First-principles data

compound & system & method & remark & result \\
\hline
ZrO$_2$:Si in the polar orthorhombic phase at 12.5% cation substitution, the dopants filling adjacent (100) cation planes in turn & Zr$_{28}$Si$_4$O$_{64}$ cell at its equilibrium lattice parameters & HSE06 & - & one third of the trace of the static dielectric tensor at fixed strain 26.8; clamped static relative permittivity along a (long axis) 20.0; low-frequency dielectric constant along [010], clamped cell 27.4; static k value along the polar c axis at fixed strain 33.1 \\
polar orthorhombic (Pca21) Hf0.5Zr0.5O2 with Ti on 6.25% of the cation sites & (111) film at -3% biaxial strain, one quasi-random Hf15Zr15Ti2O64 cell & LDA & not checked against measurements & one third of the trace of the static dielectric tensor at fixed strain 22.8; static relative permittivity ε$_r$ along the film normal at constant strain 24.8; average high-frequency dielectric constant ε$_∞$ 5.50; clamped static relative permittivity along a (long axis) 19.9; low-frequency dielectric constant along [010], clamped cell 24.4; static k value along the polar c axis at fixed strain 24.1 \\